Ge4SeS3 [P-1], Ir on Ge's site, an ordered alloy, on the 2i site with 2 S + 1 Se neighbours at a mean 2.48 Å / r²SCAN+rVV10 / Bader charge of the Ir atom (defect charge +1): 0.25 e / Bader charge of the Ir atom (defect charge 0): 0.12 e / Bader charge of the Ir atom (defect charge -1): -0.01 e / Bader charge of the Ir atom (defect charge -2): -0.13 e / Bader charge of the Ir atom (defect charge -3): -0.26 e